crystal, space group, case, theory, remark, result
amorphous InGaZnO4 (a-InGaZnO4), -, "In atom (neighbours O at 2.05, 2.07, 2.21 and 2.25 Å; H at 1.84 Å; nearest metal In at 3.08 Å; 1.84 Å from the defect) at an O vacancy holding one H (charge +1; as H on metal; the missing O was bonded to 2 In and 1 Zn; nearest metals In at 2.0 Å, In at 2.2 Å, Zn at 2.6 Å, Ga at 3.4 Å and Ga at 3.6 Å)", HSE06 ΔSCF on r2SCAN geometries, "not checked against measurements; a learned potential made the glass; includes a lasting rearrangement of the glass; without the cell's charged background, about 0.2 eV higher per unit of positive charge", core-level In 3d binding-energy shift (relative to its element's mean in the defect-free film) 0.53 eV
TiAlN2, No. 141, "oxygen hopping between interstitial positions, at rest O takes a site of N and pushes that atom out, in the slowest direction, along [001]", RPBE + harmonic transition-state theory on rescaled r2SCAN geometries and vibrations, "not checked against measurements; most of the impurity would be trapped at vacancies, so a measured diffusivity would be lower", log10 of the diffusivity in m²/s (100 °C) -38.6; log10 of the diffusivity in m²/s (400 °C) -24.2; log10 of the diffusivity in m²/s (800 °C) -17.6; activation energy of diffusion (Arrhenius slope at 400 °C) 2.39 eV; log10 of the diffusion prefactor D0 in m²/s (400 °C) -6.3
bare Ru(0001), -, "C atom (in C3NiO3; bonded to O and Ni, and to Ru of the surface; one of 2 alike) of the adsorbed product of the step Ni(CO)4 → Ni(CO)3* + CO*, coverage 0.99 per nm²", r2SCAN ΔSCF on r2SCAN+rVV10 geometries, "its lab check passed, but had no case like this; the product may have lower forms", "core-level C 1s binding energy (from the Fermi level, calibrated to one measured line) 285.62 eV"
Σ17 (410)[001] symmetric tilt grain boundary in rutile SnO2, -, -, r2SCAN meta-GGA, not checked against measurements; a lower structure may exist; may depend on the cell's size, "work of separation to the crystal's plain, relaxed faces 3.02 J/m²"
Ru2Al3, No. 139, "oxygen displaced off-center from the aluminum lattice site, Wyckoff position 4e (Al)", r2SCAN + defect scattering theory, not checked against measurements, residual resistivity in the dilute limit (averaged over directions) 53.7 μΩ cm per at.%; residual resistivity in the dilute limit (along a) 18.5 μΩ cm per at.%; residual resistivity in the dilute limit (along c) 124 μΩ cm per at.%
aqueous-phase deprotonation step [NiCl2(H2O)4] → [NiCl2(OH)(H2O)3]⁻ + H⁺, -, -, ωB97M-V/SMD//B3LYP-D4 with no outer waters and a literature proton hydration energy, this method missed its lab check; the method's mean absolute error on like measurements is 4.1 log units, pKa at 25 °C 13.7; standard Gibbs energy of reaction at 25 °C 78.0 kJ/mol
Ti2Ag, I4/mmm, r2SCAN structure, LAK + Boltzmann transport with a constant mean free path, not checked against measurements, "transverse orbital magnetoresistance Δρ/ρ (averaged over three axes, with field times mean free path at 100 T nm) 0.27 %; transverse orbital magnetoresistance Δρ/ρ (averaged over three axes, with field times mean free path at 1000 T nm) 14 %; longitudinal orbital magnetoresistance Δρ/ρ (averaged over three axes, with field times mean free path at 100 T nm) 0.20 %; longitudinal orbital magnetoresistance Δρ/ρ (averaged over three axes, with field times mean free path at 1000 T nm) 11 %"
non-crystalline Zr2Al2O7, -, "reaction Zr-O + HF → Zr-F + H-O of one molecule with one Zr-O bond, local geometry of one site picked for a low-energy final state: 2.22 Å bond from the attacked Zr (7 O ligands) to the leaving O (bound to 3 Zr, angles to the bond 87° and 104°)", PBE0-D3(BJ) on r2SCAN+rVV10 geometries, a learned potential made the glass; the molecule splits at another bond first, calculated gap of the cell at Γ (in the product) 6.22 eV
"atomic O adsorbed on fluorinated α-Al2O3(0001), with 15.3 bridging F per nm²", -, "coverage 0.73 per nm², reacted: OF (with F from the surface, on Al)", r2SCAN+rVV10, not checked against measurements; other products may be lower, reactive adsorption energy from the gas (negative if exothermic) -0.21 eV
"Si0.5Ge0.5(100)-(2×1), with one H on each dimer atom", -, "reaction Si-H* + WF6 → Si-WF5* + HF (ligand exchange on a hydrogen-ended surface), 1.22 nm² cell", rev-vdW-DF2//r2SCAN+rVV10, not checked against measurements; a higher saddle may lie on the way; one random arrangement of the alloy, "activation barrier (from the adsorbed state) 1.74 eV; transition-state energy (relative to the separated reactants) 1.45 eV; reverse barrier (from the adsorbed products) 0.57 eV; overall barrier (largest rise from any state to a later one, desorption included) 1.74 eV"
dissociation of adsorbed CH3N into CH2N* and H* on Si-terminated TaSi2(10-12), -, -, optB88-vdW//rev-vdW-DF2, the same calculation in rev-vdW-DF2 missed its lab check; the surface itself rearranges, activation barrier from the adsorbed reactant 1.12 eV
the gas-phase reaction TeH(OtBu) → TeH(OH) + Me2C=CH2, -, -, transition-state theory on ωB97M-V//PBE0-D3(BJ), not checked against measurements, log10 of the high-pressure rate constant in s⁻¹ (200 °C) -11.3; log10 of the high-pressure rate constant in s⁻¹ (300 °C) -6.9; log10 of the high-pressure rate constant in s⁻¹ (400 °C) -3.7